HSE06+D3 predicts that Sr$_{3}$Ga$_{2}$O$_{6}$ (strontium gallium oxide) (No. 4) has a heat of formation of -2.52 eV atom⁻¹.